Simulation summary

crystal; case; functional; remark; 0 K thermochemical threshold energy [eV]
gas-phase dissociative ionization e⁻ + PtCl2(PMe3) → PtCl2 + PMe3⁺ + 2 e⁻; -; ωB97M-V//ωB97X-D3(BJ); not checked against measurements; 10.82
gas-phase ion-pair formation e⁻ + PdMe2(PMe3) → PdMe(PMe3)⁺ + CH3⁻ + e⁻; -; ωB97M-V//ωB97X-D3(BJ); not checked against measurements; 7.71
gas-phase dissociative ionization e⁻ + Te(tBu)Cl → Te(tBu)⁺ + Cl + 2 e⁻; -; PBE0-D3(BJ)//ωB97X-D3(BJ); not checked against measurements; 10.65
gas-phase dissociative ionization e⁻ + HfCp(OMe) → Hf(OMe) + Cp⁺ + 2 e⁻; -; CCSD(T)//ωB97X-D3(BJ); not checked against measurements; 12.67
gas-phase dissociative electron attachment e⁻ + Co(NH2)(iPr-amd) → Co(NH2) + iPr-amd⁻; iPr-amd: N,N'-diisopropylacetamidinato; r²SCAN-D4//ωB97X-D3(BJ); not checked against measurements; 2.10
production of NH2⁻ plus Nb(NH2)4 by dissociative attachment of a free electron to vapor-phase Nb(NH2)5; -; CCSD(T)//ωB97X-D3(BJ); not checked against measurements; 2.14
gas-phase ion-pair formation e⁻ + Hf(OMe)4(NMe3) → Hf(OMe)4⁻ + NMe3⁺ + e⁻; -; ωB97M-V//ωB97X-D3(BJ); not checked against measurements; 9.31
gas-phase ion-pair formation e⁻ + CrO2(OH)(OiPr) → CrO2(OH)⁻ + OiPr⁺ (rearranged) + e⁻; -; ωB97M-V//ωB97X-D3(BJ); "not checked against measurements; the double hybrid and the other functionals disagree"; 5.65
gas-phase dissociative electron attachment e⁻ + Co(CO)2(NO)(SMe2) → Co(CO)2(SMe2) + NO⁻; -; ωB97M-V//ωB97X-D3(BJ); "not checked against measurements; spin-contaminated"; 1.58
gas-phase dissociative electron attachment e⁻ + Ga(SiMe3)Cl2 → Ga(SiMe3)Cl⁻ + Cl; -; CCSD(T)//ωB97X-D3(BJ); not checked against measurements; 2.53
gas-phase dissociative electron attachment e⁻ + PdF(acac) → Pd(acac) + F⁻; acac: acetylacetonato; r²SCAN-D4//ωB97X-D3(BJ); not checked against measurements; 0.54
gas-phase dissociative ionization e⁻ + MgH(NEt2) → Mg(NEt2)⁺ (rearranged) + H + 2 e⁻; -; CCSD(T)//ωB97X-D3(BJ); not checked against measurements; 9.57